First-principles data

When cleavage through a sheet of Sn on Cu sites in the (111) plane of Cu (Fm-3m) (6.03 Sn per nm² or 1 per 3 primitive cells of the plane, neutral cell, cut between atomic planes 2.06 Å apart) is calculated with r²SCAN+rVV10 on r²SCAN geometries (remark: not checked against measurements), the rigid ΔW_sep per Sn atom (doped minus pure crystal) is -1.27 eV, the critical stress σ_c for rigid cleavage, estimated at the r²SCAN peak-stress opening is 15.9 GPa and the relative change in peak traction compared with the pure crystal, estimated at the r2SCAN peak opening is -34.0 %.